First-principles data

Task: estimate the r2SCAN result for SrAg9Zn3 [C2/m].
Answer: Ag 4d orbital occupancy per atom 9.9, EF-referenced center of mass of the occupied Ag 4d partial DOS -4.99 eV, Zn 3d orbital occupancy per atom 10 and EF-referenced center of mass of the occupied Zn 3d partial DOS -7.67 eV

Task: estimate the r²SCAN+rVV10 result for BaCaPBr [R3m].
Answer: m*_DOS (electrons) 1.2 m_e, electron effective density of states (Nc) at room temperature 3.2e+19 cm⁻³, energy separation to the next conduction band 1.96 eV, effective mass of holes 3.7 m_e, hole DOS effective mass 6.6 m_e and 300 K effective density of valence-band states NV 4.3e+20 cm⁻³

Q: What does r2SCAN give for Sc2CoPt [Fm-3m]?
A: The reflectivity at 450 nm is 38 %, the reflectivity at 550 nm is 47 %, the reflectivity at 633 nm is 52 % and the reflectivity at 650 nm is 53 %.

Task: estimate the HSE06 result for Bi3VO7 [P-1].
Answer: computed VBM–CBM gap 3.84 eV